Within transition-state theory on HSE06-D3(BJ)//r2SCAN+rVV10, the reaction [C5H15N2Si]* + Ru(tmm)(CO)3 → [C5H15N2Si]Ru(tmm)(CO)2* + CO (Ru(tmm)(CO)3 = tricarbonyl(trimethylenemethane)ruthenium) at a full inhibitor layer of tris(dimethylamino)(methyl)silane (bound by SiMe(NMe2)3 + H* → SiC5H15N2* + C2H7N; 1.4 per nm²) on amorphous SiO2 surface with an OH density of 4.1 nm⁻² (1.45 nm² cell, gas at 10 Pa) (remark: not checked against measurements; an unconfirmed saddle; one patch of a glass that a learned potential made; the slab has a lower form; with estimated vibrations) is found to have a log10 of the net rate per site in s⁻¹, ignoring competing reactions (150 °C) of -19.7, a log10 of the net rate per site in s⁻¹, ignoring competing reactions (250 °C) of -16.3 and a log10 of the net rate per site in s⁻¹, ignoring competing reactions (350 °C) of -13.9.